With DFT-HSE06, we obtain for an O vacancy near the interface of amorphous Al2O3 on amorphous InGa3Zn2O8 (5.2 Å into the amorphous Al2O3 from interface 1) (remark: one site in one model; one charge is only metastable; this method missed its lab check) a +1/0 CTL referenced to the VBM of amorphous InGa3Zn2O8 of 3.63 eV.
With DFT-PBEsol, we obtain for the Σ3 (111)[1-10] symmetric tilt grain boundary in fcc Ir (pulled along its normal at 0 K with the lateral lattice held, 12-site bicrystal 2.7 Å across at its narrowest with boundaries 13 Å apart, 450 eV cutoff, strain counted from the clean bicrystal's length, tension positive) a normal stress at 0% elongation of 0.3 GPa, a normal stress at 3% elongation of 19.6 GPa, a normal stress at 6% elongation of 33.8 GPa, a normal stress at 9% elongation of 43.8 GPa and a normal stress at 12% elongation of 50.3 GPa.
Calculations on phosphorus atom in place of aluminum at the Σ5 [001](310) symmetric tilt grain boundary in L12 Al3Sc (one solute atom per 1.06 nm²) with DFT-r2SCAN (remark: not checked against measurements) yield a Rice-Wang change in work of separation per solute atom, solute left in its as-cleaved position (negative if embrittling) of -0.08 eV, a change in ideal work of separation per area, solute remaining where cleavage leaves it of -0.01 J/m^2 and an as-cleaved fracture-surface segregation energy relative to substitutional solute in bulk Al3Sc (negative = attractive) of -1.16 eV.
With r2SCAN-D4//PBE0-D3(BJ), we obtain for the gas-phase reaction ScCp2(NHtBu) → ScCp2 + NHtBu (remark: not checked against measurements) a BDE at 298 K of 335.8 kJ mol⁻¹.
With r2SCAN+rVV10, we obtain for Sc-doped zinc-blende AlN (45.8% of cations replaced) (stress-free, one quasi-random Al26Sc22N48 cell) (remark: not checked against measurements) an energy relative to the wurtzite phase of 129.2 meV per formula unit.
Calculations on [Fe(HP2O7)(OH)(H2O)3]⁻(aq) (octahedral, sextet, ligand bound by 2 phosphoryl O, protonated at phosphoryl O; ligand, in any protonation state: pyrophosphate) with ωB97M-V/SMD//B3LYP-D4 with no outer waters yield an ε_HOMO of -10.123 eV, a LUMO eigenvalue (state may have diffuse character) of -0.766 eV, an implicit solvation energy of -468.1 kJ mol⁻¹ and a μ about the COM of 27.94 D.
With r2SCAN+rVV10, we obtain for the reaction B-O + H2O → B-OH + H-O of one molecule with one B-O bond in borosilicate glass with an atomic ratio B:Si = 4:15 (modeled as Si30B8O72) (at one 1.37 Å bond picked as typical, with the attacked B bonded to 3 O, and the leaving O to 1 B and 1 Si at an angle of 130° to the bond) (remark: the glass is a bond-switching model; other bonds change too) a change in zero-point energy on forming the prereaction complex from the gas-phase molecule and the empty glass of 0.13 eV.
Calculations on a Cl atom (bonded to Si; one of 2 alike) of intact adsorbed SiCl2 on bare Si(100), with buckled dimers (p(2×2)) (coverage 0.85 per nm²) with PBEsol ΔSCF on r2SCAN+rVV10 geometries (remark: its lab check passed, but had no case like this; at best metastable, as a reacted form is lower) yield a Cl 2p3/2 BE (vs. E_vac of the adsorbate-free surface, one-point calibration to experiment) of 204.34 eV.
Calculations on host O atom near the interface of a-SiO2 on a-InGaZnO4 (0.8 Å into the amorphous InGaZnO4 from interface 1, total charge +1, reaction: O-H → H on another O, sought towards the channel's middle) with HISS (remark: one path at one site in one model; may include a change elsewhere in the stack; not checked against measurements) yield a forward reaction barrier of 1.27 eV, an E_TS − E_FS of 0.41 eV and an energy change of the reaction (products minus reactants) of 0.87 eV.
Calculations on an O atom (bonded to 1 In, 1 Ga and 1 Zn; 2.68 Å from the defect) at an O vacancy (charge +2; the missing O was bonded to 1 In, 2 Ga and 1 Zn; nearest metals Ga at 2.1 Å, Ga at 2.2 Å, In at 2.5 Å, Zn at 2.8 Å and Ga at 3.7 Å) in low-density amorphous InGaZnO4 (5.53 g/cm³) with HSE06 on r2SCAN geometries (remark: such values missed their lab check; a learned potential made the glass) yield a NQCC C_Q for ¹⁷O of 4.53 MHz.
Calculations on the aqueous reaction H3PO4 + SiH3(OH) → H2O + P(O)(OH)2(OSiH3) (undissociated molecules at 1 mol/L in pure water, no explicit solvent) with DLPNO-CCSD(T)/CBS//B3LYP-D4 plus ωB97M-V/SMD solvation (remark: checked against only a few measurements) yield a Δ_rG(25 °C) of -0.2 kJ mol⁻¹.
Calculations on the ionizing collision of an electron with a free SbH2F molecule producing SbHF + H⁺ + 2e with CCSD(T)//ωB97X-D3(BJ) (remark: not checked against measurements) yield a 0 K thermochemical threshold energy of 16.35 eV.
With r2SCAN on HSE06 geometries, we obtain for As on N's site in wurtzite GaN (P63mc) (charge +1, spin 1/2, about C1 symmetry, nucleus: Ga with 3 N at 1.91 to 1.93 Å and 1 As at 2.31 Å, 2.31 Å from the atom with the most spin) (remark: the isotropic part lacks core polarization; in a test radical the isotropic part was over 25% off the all-electron value) an A_iso(⁶⁹Ga) of -58.0 MHz and a b(⁶⁹Ga) (axial hf term, A∥ = a + 2b) of 11.7 MHz.
Calculations on the band of the torsion of OH bonded to Zr (3 modes per cell) on hydroxylated (-111) surface of monoclinic ZrO2 with 2.3 terminal OH/nm², 2.3 bridging OH/nm² and 2.3 H2O/nm² (1.3 nm² cell) with DFT-PBEsol (remark: not checked against measurements; rough, from few k-points) yield a per-cell infrared absorption intensity summed over x and y in the surface plane of 120 km/mol.
With r2SCAN+rVV10, we obtain for the reaction GeH4(g) + Cl* → H* + GeH3Cl(g) (exchange with a surface group; the two bonds swap partners) at a surface Si atom on Cl-covered pseudomorphic Si0.75Ge0.25(001)-2×1 with the in-plane lattice of Si, film strain −1.0% (2.36 nm² cell) (remark: one random arrangement of the alloy) a d(H–Si) at the TS (bond formed) of 1.58 Å, a d(Ge–Cl) at the TS (bond formed) of 2.61 Å, a TS bond length of the H–Ge bond that is cleaved of 1.86 Å, a TS bond length of the Si–Cl bond that is cleaved of 2.44 Å and a lower-bound estimate of the transition structure's imaginary frequency of 289 cm^-1.
With transition-state theory with Eckart tunneling on r2SCAN-D4//ωB97X-D3(BJ), we obtain for the gas-phase proton-transfer reaction SiCl(CH3)3 + CH3OH → Si(CH3)3(OCH3) + HCl (remark: the same calculation in ωB97M-V missed its lab check on rates) a decadic logarithm of the reaction rate constant in cm³ per molecule per second at 100 °C in the high-pressure limit of -27.5, a decadic logarithm of the reaction rate constant in cm³ per molecule per second at 200 °C in the high-pressure limit of -24.8, a decadic logarithm of the reaction rate constant in cm³ per molecule per second at 300 °C in the high-pressure limit of -23.0 and a decadic logarithm of the reaction rate constant in cm³ per molecule per second at 400 °C in the high-pressure limit of -21.7.
With transition-state theory on optB88-vdW//r2SCAN+rVV10, we obtain for the reaction Ru(chd)(CO)3 → Ru(chd)(CO)2* + CO* (Ru(chd)(CO)3 = tricarbonyl(1,3-cyclohexadiene)ruthenium) at a full inhibitor layer of butanethiol (bound by BuSH → C4H9S* + ½ H2; 5.7 per nm²) on clean ruthenium (0001) surface (1.57 nm² cell, gas at 10 Pa) (remark: not checked against measurements; a spectator ligand has slipped on or left its metal; from a constrained structure, not a true saddle; the inhibitors move aside, over an unknown barrier; the top may be a constrained point on the way into the layer; with estimated vibrations) a lg(r_net / s⁻¹) per site, competing pathways excluded, T = 150 °C of -39.9, a lg(r_net / s⁻¹) per site, competing pathways excluded, T = 250 °C of -32.7 and a lg(r_net / s⁻¹) per site, competing pathways excluded, T = 350 °C of -27.8.
With rev-vdW-DF2, we obtain for atomic Cl adsorbed on Si-terminated NbSi2(10-12) precovered with 5.2 I per nm² (1.53 nm² cell) a net QTAIM charge on the adsorbate of -0.74 e, a work function shift upon adsorption of 0.13 eV and an upper end of the adsorbate's harmonic vibrational spectrum of 295 cm^-1.
Calculations on RP Sr5Ti4O13 ((001) film at -1% biaxial strain, space group Ccce, the ideal Ruddlesden-Popper cell's axes a ≤ b) with PBEsol on r2SCAN+rVV10 geometries (remark: not checked against measurements) yield a mean Born effective charge Z*_aa of O of -3.19 e, an average O Born charge Z* parallel to b of -3.19 e and a mean Born effective charge Z*_cc of O of -2.95 e.
Calculations on an O atom (bonded to 3 In and 1 Zn; 3.08 Å from the defect) at an O vacancy (charge 0; the missing O was bonded to 3 In; nearest metals In at 1.3 Å, In at 1.9 Å, In at 2.5 Å, In at 3.6 Å and In at 3.6 Å) in amorphous mixed oxide of indium, gallium and zinc in the atomic proportions 10:1:1 with DFT-r2SCAN (remark: such values missed their lab check; a learned potential made the glass; includes a lasting rearrangement of the glass) yield a NQCC C_Q for ¹⁷O of 2.34 MHz and an asymmetry parameter of the nuclear quadrupole interaction of 0.47.
Calculations on an F atom (bonded to Si of the surface) of reacted ClF3 (split into ClF2HO (with OH from the slab, with no bond to the surface) and F (on Si)) on (101) face of alpha-cristobalite SiO2 carrying 4.9 hydroxyls per square nanometre as single silanols (coverage 0.61 per nm²) with HSE06 ΔSCF on r2SCAN+rVV10 geometries (remark: its lab check passed, but had no case like this; other products may be lower) yield a F 1s BE (vs. E_vac of the adsorbate-free surface, one-point calibration to experiment) of 692.50 eV.
Calculations on the reaction Mo(MeCp)(CO)2(NO) → Mo(MeCp)(CO)2* + NO* (Mo(MeCp)(CO)2(NO) = dicarbonyl(methylcyclopentadienyl)(nitrosyl)molybdenum) on bare Pt(111) (1.07 nm² cell) with RPBE//r2SCAN+rVV10 (remark: not checked against measurements; its electronic state is in doubt) yield a reaction energy before product desorption, relative to the separated reactants of -0.84 eV.
Calculations on off-center H_Al in titanium trialuminide (Al3Ti) (I4/mmm, #139) (the 4d Al site, D022 structure) with r2SCAN + defect scattering theory (remark: not checked against measurements) yield an average residual resistivity per at.% over crystal directions, dilute limit of 16.8 μΩ cm per at.%, a dilute-limit defect resistivity per at.% for current along a of 13.2 μΩ cm per at.% and a dilute-limit defect resistivity per at.% for current along c of 23.9 μΩ cm per at.%.
Calculations on (C, O)-codoped wurtzite Al0.67Sc0.33N (4.17% and 4.17% of anion sites, respectively) (stress-free, one quasi-random Al32Sc16C2N44O2 cell) with DFT (LDA) (remark: not checked against measurements) yield a lattice parameter a of 3.259 Å and a unit-cell parameter c of 4.880 Å.
With transition-state theory on rev-vdW-DF2//r2SCAN+rVV10, we obtain for the reaction Hf(NMe2)4 → Hf(NMe2)3* + NMe2* (Hf(NMe2)4 = tetrakis(dimethylamido)hafnium) at a full inhibitor layer of HCOOH (bound by HCOOH → CHO2* + ½ H2; 7.4 per nm²), less one molecule per cell, on clean tungsten (110) surface (1.48 nm² cell, gas at 10 Pa) (remark: not checked against measurements; the inhibitors move aside, over an unknown barrier; the product can fall back, so it assumes a further step that takes 1 s; with estimated vibrations) a lg(r_net / s⁻¹) per site, competing pathways excluded, T = 150 °C of -20.4, a lg(r_net / s⁻¹) per site, competing pathways excluded, T = 250 °C of -20.2 and a lg(r_net / s⁻¹) per site, competing pathways excluded, T = 350 °C of -20.1.
Calculations on the etch step Cl2(g) → Cl (held as an anion, near the surface but with no covalent bond to it) + Cl (on the site's own Si and its neighbour Ge), with the surface's Si-Ge (the named bond) parted (the first reaction of Cl2 near the Si-Ge dimer bond of (*Ge)(*GeCl)(*Si)SiCl) on Si0.5Ge0.5(100)-(2×1) surface, each dimer atom capped by one Cl (1.22 nm² cell) with rev-vdW-DF2//r2SCAN+rVV10 (remark: r2SCAN+rVV10 missed its lab check on barriers; another bond may react more easily; one random arrangement of the alloy) yield an E_a from the adsorbed state of 0.44 eV, a transition state energy with respect to the separated reactants of 0.25 eV, an E_b,rev of 0.52 eV and an overall energy barrier (largest energy rise from any state to any later state) of 0.44 eV.
Calculations on the fcc Rh(111) / Si-terminated fluorite CoSi2(111) junction (listed from the bottom up, matched at 13:7 surface cells, strained by up to 1.3%, each crystal's close-packed rows turned from the last one's by 5°) with r2SCAN + Landauer transport (remark: this method missed its lab check on sharp joins of pure metals; an idealized interface; it has moments that may be an artifact) yield an area-normalized resistance of 1.84 fΩ m², a R̄ (incident from bottom Rh) of 82.9 %, an averaged electron reflection probability from the overlying CoSi2 side of 54.9 % and a ballistic Landauer conductance per unit area of 0.3735 ×10¹⁵ S/m².
Calculations on the S_As defect in In3AlAs4 (P-43m, #215) (an ordered alloy) with r2SCAN+rVV10 with HSE06 band edges (remark: this method missed its lab check) yield an upper limit of the stable charge-state range of 1 e and a lowest stable defect charge state of 0.00 e.
With scalar-relativistic r2SCAN, we obtain for an isolated neutral Ti–Br atom pair (lowest electronic state found, classical scattering by the repulsive part of the potential, Ti striking Br at rest, by laboratory energy) (remark: not checked against measurements) a cross-section for nuclear stopping at an energy of 160 eV of 302 eV Å², a cross-section for nuclear stopping at an energy of 480 eV of 546 eV Å², a cross-section for nuclear stopping at an energy of 1599 eV of 906 eV Å² and a cross-section for nuclear stopping at an energy of 4797 eV of 1340 eV Å².
Calculations on gaseous In(O2CH)3⁻ (doublet, anion of: tris(formato)indium) with ωB97X-D3(BJ) yield a distance from the In centre to the nearest ligand O atom of 2.180 Å, a longest In(center)–O(ligand) distance of 2.824 Å, a smallest ∠(O–In–O) of 51 ° and a largest angle subtended at In by two O atoms of 144 °.
Calculations on the gas-phase dissociation Sc(SH)2⁻ → Sc(SH) + SH⁻ with ωB97M-V//ωB97X-D3(BJ) (remark: not checked against measurements; a ground state's spin is unsure; spin-contaminated) yield a dissociation energy at 0 K of 2.93 eV.
Calculations on the gas-phase reaction MoOCl4 + SiF(OH)(OSiH3)2 → Mo(OSiF(OSiH3)2)(OH)Cl4 (second reactant: a molecular model of a silanol beside a fluoride; surface modeled: silica) with ωB97M-V//ωB97X-D3(BJ) (ωB97X-V for some structures) (remark: not checked against measurements) yield an activation enthalpy ΔH‡ at 298 K for the singlet pathway from isolated reactants of 98.5 kJ mol⁻¹.